DFT results

Crystal	Case	Method	Remark	Quadrupole interaction constant C_Q of the ⁷¹Ga nucleus [MHz]
a-InGaZnO4 obtained at a quenching rate of 3 K ps⁻¹	Ga atom (bonded to 4 O; 3.61 Å from the defect) at an O vacancy (charge 0; the missing O was bonded to 3 In; nearest metals In at 1.9 Å, In at 2.0 Å, In at 2.1 Å, Zn at 2.9 Å and Ga at 3.4 Å)	LAK on r2SCAN geometries	such values missed their lab check; a learned potential made the glass	12.3